Computed values

TiCoNiZn (space group F-43m), (110) surface, 8.1 Å film / GGA-PBEsol / near-Fermi-level density of states (DOS, window half-width ≈ 0.2 eV): 0.702 states/eV per atom